Computed values

Within r²SCAN, Ga3AuCu4Y2 (P-4m2) is found to have a Ga 4s orbital occupancy per atom of 1.3, a mean energy of the filled gallium 4s states measured from the Fermi level of -6.71 eV, a Ga 4p orbital occupancy per atom of 2.7 and a mean energy of the filled gallium 4p states measured from the Fermi level of -2.78 eV.